First-principles data

r²SCAN predicts that Au substituting for Pd in PtPdSi (Pnma) (1 in 8) has a substitution energy of 1.28 eV.

revTPSS predicts that Ba2AuO2I(11-20) (R-3m, rhombohedral) (8.7 Å thick) (remark: doubtful: it includes the strain energy of another functional's geometry) has a surface energy of 0.38 J/m2.

PBEsol gives CsCl-type NpTe a density of states within about 0.4 eV of the Fermi level of 2.916 states/eV per atom, a spin polarisation near the Fermi level of 88.95 % and a largest spin moment on one atom of 4.103 μB.

r²SCAN gives a neutral Ge vacancy in GeGa4Se7 (Pc) (48-atom cell, from the pure elements) a formation energy of 2.04 eV.

HSE06 predicts that Si substituting for P in Na3Sr3P2Sb (P31m, trigonal) (sublattice concentration 1/6) has a calculated widest gap near the Fermi level of 0.802 eV, a calculated gap between filled and empty levels of 0.336 eV, a net spin moment of the cell of 1 μB and a largest spin moment on one atom of 0.186 μB.

PBEsol gives a neutral missing Ge atom (site 1 of 3) in La2Cu3PtGe4 (P-4m2, tetragonal) (30-atom host supercell, chemical potentials taken from the elemental phases) a formation energy of 1.47 eV.

LDA gives a (110)-oriented slab of TiRuIrAl (thickness ≈ 11 Å, Tl substituted for the outermost Al) a density of states within about 0.2 eV of the Fermi level of 0.573 states/eV per atom.

r2SCAN+D3(BJ) predicts that a neutral O interstitial in TaSn3SSe7 (Pm, monoclinic) (24-site supercell) has a density of states within about 0.4 eV of the Fermi level of 0.169 states/eV per atom.

PBEsol gives Li3Ba2TaN4(001) (C2/c, monoclinic) (19.2 Å thick) a surface energy of 0.91 J/m2.

HSE06 gives neutral antisite Au on the Zn sublattice in PdAu2Zn2 (R-3m, rhombohedral) (35-site supercell) a density of states within about 0.4 eV of the Fermi level of 0.195 states/eV per atom.

r²SCAN gives Nb8Sn (I4/mmm, tetragonal) a density of states within about 0.4 eV of the Fermi level of 1.016 states/eV per atom.

r²SCAN gives a neutral missing Ag atom in La2AgAl7 (P4mm, tetragonal) (40-site supercell) a density of states within about 0.4 eV of the Fermi level of 0.336 states/eV per atom.